| compound | space group | theory | heat of formation [eV/atom] |
|---|---|---|---|
| ScNb2Co5B2 | Cmmm | DFT-PBE | -0.39 |
| DyFe6Ni4Si2 | Immm | DFT-PBE | -0.29 |